Calculated properties

## Ba2SrZn2 (P-3m1)
HSE06 results
volume: 40.1 Å³/atom